| Formula | Symmetry | Theory | Result |
|---|---|---|---|
| Sc3Ni3Li2ZnAl3 | Imm2 | DFT (r2SCAN) | transverse speed of sound in a polycrystal 3.514 km/s; elastic Debye temperature 477.3 K |
| Au2Sn3 | P63/mmc | DFT (PBEsol) | volume 24 Å³ per atom |